* LiHBrCl (space group Pmn21): DFT-r2SCAN formation energy per atom -1.15 eV atom⁻¹
* Ca<sub>2</sub>ZnGa<sub>2</sub>Si (space group P-6m2): anisotropic Eliashberg theory in PBEsol anisotropic Eliashberg T<sub>c</sub> 0.0 K
* MgGe(PO<sub>4</sub>)<sub>2</sub> (space group C2/m): DFT-r2SCAN net spin moment 0.00 Bohr magnetons per atom
* Ca2TaNbN4 (space group R-3m): r2SCAN+rVV10 V/N 12.0 Å³ per atom
* CaAlSi (space group Cmcm): DFT-r2SCAN V/N 20.8 Å³ per atom
* ZnGa<sub>2</sub>GeO<sub>6</sub> (space group R3): DD-RSH-CAM with spin-orbit coupling theoretical E<sub>g</sub> 5.47 eV
* SrGaSiH (space group P3m1): r2SCAN+rVV10 volumetric mass density 4.19 g/cm^3, formation energy with respect to competing phases -21 meV atom⁻¹, cohesive energy 3.56 eV atom⁻¹
* TaMoTe<sub>2</sub> (space group P-6): r2SCAN+rVV10, from the Fermi surface mean free-carrier plasma frequency ω<sub>pl</sub> 2.03 eV
* ordered LiSn<sub>0.5</sub>Ge<sub>0.5</sub>O<sub>2</sub> (space group Cm): DFT-r2SCAN formation energy per atom -1.86 eV atom⁻¹
* K<sub>2</sub>NbO<sub>3</sub>(OH) (space group Cc): DFT-HSE06 theoretical E<sub>g</sub> 3.37 eV
* ScCrC<sub>2</sub> (space group P6<sub>3</sub>/mmc): r2SCAN+rVV10 highest Drude plasma frequency along any direction 3.69 eV, range of the plasma energy ħω_p over all directions (highest minus lowest) 0.82 eV
* LaCo<sub>2</sub>SiB (space group I4mm): DFT-PBEsol logarithmic average phonon frequency ω<sub>log</sub> 19.2 meV, λ × mean-squared phonon energy 210 meV²
* Cs<sub>2</sub>GeI<sub>2</sub>Br<sub>2</sub> (space group Fmm2): DFT-r2SCAN high-frequency dielectric constant ε<sub>∞</sub> (r2SCAN) 4.19
* CuPN2 (space group I-42d): Boltzmann equation in r2SCAN isotropic average of the lattice thermal conductivity tensor at room temperature (Boltzmann transport, r2SCAN meta-GGA) 14.43 W/(m K)
* stannite-type Cu<sub>2</sub>CdSnSe<sub>4</sub>: r2SCAN+rVV10 formation energy per atom -0.43 eV atom⁻¹
* Cs<sub>2</sub>HfI<sub>6</sub> (space group Fm-3m): r2SCAN+rVV10 heavier-carrier mean m* 1.22 m0, electron–hole mass asymmetry (larger mean mass divided by smaller) 1.10